Computed values

Compound	Space group	Method	Electron density of states mass [m_e]	Effective density of conduction states at 300 K [per cm³]	Distance to the next conduction band of its spin [eV]	Hole mass [m_e]	Hole density of states mass [m_e]	Effective density of valence states at 300 K [per cm³]
cubic Cs₄CaMn₃F₁₂	#229	r²SCAN+U	0.48	8.3e+18	0.64	8.1	13	1.2e+21